Computed values

amorphous Hf-Ta-O (cation ratio Hf:Ta = 90:10)
functional: DFT (r2SCAN)
remark: a learned potential made the glass
static dielectric constant: 19.7